Simulation summary

| Formula | Symmetry | Case | Functional | Result |
|---|---|---|---|---|
| Cd₂Mg₂SeTe₃ | No. 5 | Hᵢ | r2SCAN+rVV10, against HSE06's band edges | trap depth of the deepest defect level, relative to the nearest band edge 1.04 eV; donor transition level below the conduction band minimum 1.04 eV; acceptor level above the VBM 1.29 eV; formation energy of H_i⁺ at the VBM 0.68 eV |
| (101̄2)-oriented LaNiZn surface | No. 189 | NSP calculation | PBEsol | workfunction 3.1 eV |
| Sc2Hf3Co3Cu2Sn2Sb3 | R3m | - | r2SCAN | bulk modulus B 126 GPa |
| (103)-oriented NiPd₃ surface | No. 123 | - | r2SCAN | surface energy σ 1.7 J/m² |
| TlO(NO3) | Aem2 | - | HSE06 | calculated minimum direct band gap 1.47 eV; calculated band gap with SOC 1.37 eV |
| As₄Ca₄Sn | No. 218 | - | HSE06 | calculated minimum direct band gap 1.28 eV; calculated band gap with SOC 1.18 eV |
| Al₁₃Ti₇ | No. 123 | - | r2SCAN | ρ_calc 3.62 g/cm³; energy relative to competing phases 63 meV atom⁻¹; crystal binding energy relative to isolated atoms 4.38 eV atom⁻¹; Fermi-level density of states 0.48 per eV per atom |
| Ag₅Cl | No. 164 | - | r2SCAN | E_form -0.1 eV atom⁻¹ |
| SnGeClF3 | P213 | - | HSE06 | calculated minimum direct band gap 4.81 eV; calculated band gap with SOC 4.70 eV |
| Sc2O2(SeO3) | P21/c | - | DD-r2SCANH with spin-orbit coupling | DD-r2SCANH minimum direct gap minus fundamental gap 0.07 eV |
| KLi₄NaSb₂ | No. 166 | - | r2SCAN+rVV10 | magnetic moment per atom 0.0 μB per atom |
| Co4Sc3Cr2V3O16 | P1 | - | r2SCAN | E_form -2.5 eV atom⁻¹ |
| WNiB | Pnma | - | PBEsol | ρ_calc 13.82 g/cm³; Fermi-level density of states 0.57 per eV per atom |
| BeNi₃Si₂ | No. 164 | - | PBEsol | atomic volume 10 Å³/atom |
| I₆IrNaPb | No. 149 | - | r2SCAN | atomic volume 42 Å³/atom |
| MgO₃V | No. 2 | - | r2SCAN | magnetic moment per atom 0.0 μB per atom |
| Ge₄HfNb₃Sb₃Te | No. 99 | - | r2SCAN | bulk modulus B 116 GPa |
| InLiS₅Zn₃ | No. 82 | - | HSE06 | calculated minimum direct band gap 2.98 eV; calculated band gap with SOC 2.96 eV |
| SrLuMgGa2Se6F | P312 | (0001) surface | r2SCAN+rVV10 | surface energy σ 0.5 J/m² |
| Hg₂Pd₆Ta₃ | No. 59 | - | r2SCAN+rVV10 | magnetic moment per atom 0.0 μB per atom |
| Mg₂NiO₃ | No. 123 | - | HSE06 | calculated E_g 4.9 eV |
| (203)-oriented AlTi₂Zn surface | No. 123 | - | PBEsol | surface energy σ 2.0 J/m² |
| SnTe₂ | No. 140 | - | r2SCAN+rVV10 | E_form -0.1 eV atom⁻¹ |
| Ga₃Th | No. 194 | - | r2SCAN | shear modulus μ 50 GPa; Young's modulus E 128 GPa |
| Nb₂O₇Zr | No. 15 | - | HSE06 | calculated E_g 4.4 eV |
| Ni₇Pd₂ | No. 71 | double counting: fixed, kelvin: 600 | r2SCAN+DMFT at 600 K with a fixed double counting | magnetic-ion contribution to the states at the poorer edge of the DMFT gap (0 if there is no gap or a wide band sets it) 0.00 % |
| (010)-oriented Se₉V₂ surface | No. 15 | - | the study of adsorption in HSE06+D4 (starting from r2SCAN+rVV10's structures) | ΔE_ads of H (HSE06-D4) 0.93 eV |
| Ti8CuC3N4 | P4332 | - | r2SCAN | atomic volume 10 Å³/atom |
| AsS₂Te | No. 1 | - | r2SCAN+rVV10 | ρ_calc 3.81 g/cm³; energy relative to competing phases 63 meV atom⁻¹; crystal binding energy relative to isolated atoms 2.97 eV atom⁻¹ |
| Ca3AlO | Pm-3m | - | r2SCAN | atomic volume 22 Å³/atom |
| C₄Sn₃Ta₂Ti₄ | No. 187 | - | r2SCAN | Wulff-shape surface energy Σγ_hkl A_hkl/ΣA_hkl 1.00 J/m²; surface area fraction of the dominant form on the equilibrium crystal shape 58 %; Wulff shape flatness 2.55; elongation of the equilibrium crystal shape 1; Wulff shape sphericity Ψ 0.75; energy of formation of a 5 nm nanocrystal -0.588 eV atom⁻¹ |
| SnPBr | P41 | - | PBEsol | magnetic moment per atom 0.0 μB per atom |